According to rev-vdW-DF2, splitting of CH$_2$C(CH$_2$)CO* into co-products CH$_2$CCH$_2$* and CO* on the (0001) face of ruthenium has a C–C distance at the transition state (breaking bond) of 1.71 Å, a magnitude of the imaginary vibrational wavenumber at the saddle point, slab kept rigid of 310 1/cm, a Bader charge on the adsorbate in the transition state (net) of -0.53 e and a zero-point energy contribution to the forward activation barrier of -0.06 eV.